Crystal & Space group & Functional & Formation energy [eV atom⁻¹] \\
\hline
tetragonal Ta$_2$HfN & P4/nmm & r2SCAN meta-GGA & -0.9 \\